{"formula": "glassy silicon-arsenic-tellurium-selenium (31 at.% Si, 19 at.% As, 13 at.% Te and 37 at.% Se)", "xc": "r²SCAN+rVV10", "remark": "a learned potential made the glass", "harmonic heat capacity (500 K) [J/(g K)]": 0.348, "harmonic heat capacity (600 K) [J/(g K)]": 0.353}
{"formula": "amorphous In56Zn44 oxide", "xc": "r²SCAN+rVV10", "remark": "a learned potential made the glass", "harmonic heat capacity (100 K) [J/(g K)]": 0.189, "harmonic heat capacity (150 K) [J/(g K)]": 0.270, "harmonic heat capacity (200 K) [J/(g K)]": 0.330, "harmonic heat capacity (250 K) [J/(g K)]": 0.373, "harmonic heat capacity (300 K) [J/(g K)]": 0.403, "harmonic heat capacity (400 K) [J/(g K)]": 0.440}
{"formula": "amorphous Zn44Si30W20In6 oxide", "xc": "r²SCAN+rVV10", "remark": "a learned potential made the glass", "harmonic heat capacity (500 K) [J/(g K)]": 0.537, "harmonic heat capacity (600 K) [J/(g K)]": 0.561}
{"formula": "non-crystalline iron-nickel-niobium-cobalt (56 at.% Fe, 20 at.% Ni, 16 at.% Nb and 8 at.% Co)", "xc": "r2SCAN meta-GGA", "remark": "a learned potential made the glass; some cells are partly ordered", "harmonic heat capacity (100 K) [J/(g K)]": 0.229, "harmonic heat capacity (150 K) [J/(g K)]": 0.302, "harmonic heat capacity (200 K) [J/(g K)]": 0.339, "harmonic heat capacity (250 K) [J/(g K)]": 0.358, "harmonic heat capacity (300 K) [J/(g K)]": 0.370, "harmonic heat capacity (400 K) [J/(g K)]": 0.382}